monoclinic SSe3Zr4 [C2] by GFN1-xTB (tight binding) -> G_VRH 29.91 GPa, Young's modulus E in the Hill approximation 76.35 GPa, Poisson's ratio (Voigt–Reuss–Hill average) 0.276, polycrystalline P-wave velocity 3.977 km s⁻¹, aggregate shear-wave velocity VS 2.211 km s⁻¹, θD^el 263.6 K
BaMgAg2As2O8 [P-3] by DFT-r2SCAN -> G_VRH 38.80 GPa, Young's modulus E in the Hill approximation 101.9 GPa, elastic stiffness coefficient c11 168.6 GPa, elastic stiffness coefficient c12 88.33 GPa, elastic stiffness coefficient c13 52.01 GPa